Within r2SCAN+SOC, electron transport in cubic palladium diantimonide (PdSb2) [Pa-3, #205] (remark: The undoped crystal's own electrons and holes change the coefficient by 10 μV/K or more up to 10²¹ per cm³ at 300 K, up to 10²¹ at 600 K and up to 10²¹ at 900 K, and the second set's often at heavier doping and lower temperature too. Those values, of which some even have their sign reversed, hang on the overlap, and on giving electrons and holes the same relaxation time. HSE06 gives these bands no gap) is found to have an absolute Seebeck coefficient S(T = 300 K) at doping level N = 1e+18 cm⁻³ of 21 μV/K, an absolute Seebeck coefficient S(T = 300 K) at doping level N = 1e+19 cm⁻³ of 21 μV/K, an absolute Seebeck coefficient S(T = 300 K) at doping level N = 1e+20 cm⁻³ of 21 μV/K and an absolute Seebeck coefficient S(T = 300 K) at doping level N = 1e+21 cm⁻³ of 8 μV/K. Within r2SCAN+rVV10, orthorhombic Ca2CdSb2 [Pnma, #62] is found to have a root mean square displacement (RMSD) of Sb along the crystallographic a axis at 298 K of 0.127 Å, an RMS atomic displacement (Sb, b axis, 298 K) of 0.091 Å and a root-mean-square displacement of antimony along the c axis at 298 K of 0.101 Å. Within DFT-r2SCAN, tetragonal Nb2Co2GaSb [I-42d, #122] (T/K = 600) is found to have a cutoff frequency for 50% of the phonon heat transport of 89 cm^-1 and a cutoff frequency for 90% of the phonon heat transport of 189 cm^-1. The Sb 3d5/2 photoelectron line of cubic ordered In0.25Al0.75Sb [P-43m, #215] was studied in DFT-HSE06, where its E_B referred to the valence-band maximum (VBM) equals 524.61 eV.